Computed values

Q: What does HSE06 give for In2AlGaSe4 (indium aluminum gallium selenide) (#121)?
A: The computed bandgap is 0.25 eV.

Task: estimate the PET-MAD-S 1.6+D3(BJ) (machine-learned potential) result for BeZnTe2 (beryllium zinc telluride) (#122).
Answer: lowest Γ-point phonon frequency excluding acoustic modes (imaginary reported as negative) 70.26 cm^-1, mean phonon thermal conductivity κph at a temperature of 300 K 19.81 W/m·K, phonon thermal conductivity perpendicular to the c-axis at 300 K 20.22 W/m·K, lattice thermal conductivity parallel to c (300 K) 19.00 W/m·K and directionally averaged lattice thermal conductivity at 300 K without isotope scattering 20.97 W/m·K

Q: What does Stillinger-Weber (force field) give for Cd2HgZnS4 (cadmium mercury zinc sulfide) (#160) (+3% axial strain along [1-100] at fixed cross-section)?
A: The energy difference ΔE with respect to the unstrained lattice is 8.011 meV per atom and the uniaxial stress (tension positive) is 3.572 GPa.

Q: What does PBEsol give for In3Ga3Sb2P4 (Cm)?
A: The formation energy from the elements is -0.17 eV/atom.